First-principles data

Within rev-vdW-DF2, the reaction Ir(hfac)(CO)2* → Ir(CF3C(O)CC(CF3)O)(CO)2* + H* on Ir(111) precovered with 4.3 C2H5 per nm² (1.61 nm² cell, hfac: hexafluoroacetylacetonate) (remark: this method missed its lab check on clean surfaces' barriers; the barrier may be too high, as the path starts above the reactants' lowest state) is found to have an activation barrier relative to the adsorbed reactant of 1.55 eV and a change in transition-state energy from the clean surface, with both energies relative to the gas of 1.57 eV.